According to HSE06+BSE, TeO₂ (P4₂/mbc) has an index of refraction n at a wavelength of 589 nm accounting for electron-hole attraction of 2.364. As measured, TeO2 (amorphous) has a refractive index of 2.2 (at 589 nm).
At the PET-OMat-S+D3(BJ) (machine-learned potential) level, ordered Cs₂Tl₂Te₂Se₀.₅S₀.₅ (P1̄) (-2.25% equibiaxial strain in (001), other strain components zero) shows an energy relative to the unstrained structure of 4.899 meV atom⁻¹ and an average in-plane normal stress (+ tensile, − compressive) of -0.857 GPa.
At the PBEsol level, Co₃Pt₅ (Pmm2) (in the Co₃Ni₅ lattice) shows a net spin moment of 0.7 μB per atom.
According to PET-OMat-S (machine-learned potential), IrNi5 (C2/m) (-0.8% uniaxial strain along [001]) has a volume per atom of 11 Å3/atom.
According to PBEsol, Mn₅Fe₄Pd (P4/mmm) has a lattice parameter along the a axis of 2.810 Å, a lattice constant c of 14.41 Å, a mass per unit volume of 8.822 g/cm³ and an average nearest-neighbor distance ⟨dNN⟩ of 2.430 Å.
According to HSE06, W₄CuAgGa₂ (Pm) has a volume per atom of 16 Å3/atom.
At the rev-vdW-DF2 level, ordered ZrSe₀.₇₅Te₁.₂₅ (Cm) shows a volume per atom of 29 Å3/atom.
According to HSE06+D3, Kr (Fm3̄m) (external pressure of 4.5 GPa) has a lattice parameter along the a axis of 5.077 Å, a mass per unit volume of 4.254 g/cm³, an average nearest-neighbor distance ⟨dNN⟩ of 3.590 Å, a shortest center-to-vertex distance in the Kr coordination polyhedron of 3.590 Å, a d_max from Kr to its first coordination shell of 3.590 Å and a volumetric strain of -40.03 %. When Kr (fcc, Fm-3m) at ambient pressure is measured, a = 5.72 Å (58 K) and the density is 3 g/cm³ (85 K, X-ray).